Computed values

Q: What does RPBE//rev-vdW-DF2 give for the reaction AlH(CH3)2* → AlH(CH3)* + CH3* on Al/Co-terminated CoAl(110) precovered with 14.3 Al per nm² (0.91 nm² cell) (remark: it may split as it lands)?
A: The E_TS − E_IS, with the adsorbed reactant as initial state is 0.08 eV.